We ran r2SCAN ΔSCF on r2SCAN+rVV10 geometries on an O atom (bonded to H and O, and to Mg of the surface; donating an H bond to O; one of 2 alike) of intact adsorbed H2O2 on MgO(100) (clean surface) (0.71 nm⁻² coverage) (remark: less sure, as electrons probably drifted into a level that the hole pulls down) and found that its O 1s XPS binding energy referred to the vacuum level of the surface before adsorption and calibrated to a single measured peak is 537.65 eV, its E$_{B}$(O 1s) − E$_{B}$(substrate O 1s) is 3.78 eV and its O 1s XPS shift due to final-state effects, measured from the substrate's own peak is 0.54 eV.
When F on O's site in amorphous InGaZnO4 (at an O site originally bonded to Ga at 1.88 Å, Zn at 2.06 Å, Ga at 2.15 Å, In at 2.18 Å, Fermi level at the conduction band minimum, against ½F2 and ½O2) is calculated with r²SCAN (remark: a learned potential made the glass; not checked against measurements; one site in one model; may include the glass's own relaxation), the energy required to form the defect in charge state +1 is -1.67 eV.
When rocksalt-structured GaN with 16.7% of its cation sites taken by Mg and 16.7% by Zr (fully relaxed, single Ga$_{32}$Mg$_{8}$Zr$_{8}$N$_{48}$ SQS) is calculated with PBEsol (remark: not checked against measurements), the lattice parameter a is 4.318 Å.
When a surface O atom (bonded to H and Hf, and to C of the adsorbate; donating an H bond to O; 0.3 Å below the adsorbate-free surface's top heavy atom) beside intact adsorbed acetone on amorphous HfO$_{2}$ with 6.7 OH groups/nm² (0.84 nm⁻² coverage) is calculated with r2SCAN+rVV10 (remark: one small patch, and a learned potential made the glass; a bond of the surface opens), the r(O-H) is 0.99 Å, the r(O-Hf) is 2.33 Å, the d(O–C_ads) is 1.46 Å and the H-to-acceptor separation in the H bond donated to oxygen is 1.82 Å.